Calculated properties

formula	space group	case	theory	result
Mg2ZnCrN4	I-42m	electrons	HSE06 + spin-orbit coupling	Seebeck coefficient at 300 K (doping 1e+18 per cm³) -502 μV/K; Seebeck coefficient at 300 K (doping 1e+19 per cm³) -306 μV/K; Seebeck coefficient at 300 K (doping 1e+20 per cm³) -133 μV/K; Seebeck coefficient at 300 K (doping 1e+21 per cm³) -42 μV/K
CuNiGaF6	P-31c	at 300 K	r²SCAN+U	lattice thermal conductivity 2.0 W/(m K); isotopically pure lattice thermal conductivity 2.0 W/(m K); lattice thermal conductivity in 100 nm grains 1.9 W/(m K); lattice thermal diffusivity 0.68 mm²/s; isochoric heat capacity 2.99 MJ/(m³ K); heat capacity weighted anharmonic linewidth percent of frequency 4.6